Simulation summary

Crystal, System, Method, Remark, Quadrupole coupling C_Q of ⁶⁷Zn [MHz], Field-gradient asymmetry η
amorphous InGaZnO4 (a-InGaZnO4), "Zn atom (bonded to 4 O; 3.05 Å from the defect) at an O vacancy (charge +2; the missing O was bonded to 3 In and 1 Zn; nearest metals In at 2.2 Å, In at 2.4 Å, Zn at 2.5 Å, In at 2.5 Å and Zn at 3.1 Å)", DFT-r2SCAN, such values missed their lab check; a learned potential made the glass, -15.8, 0.83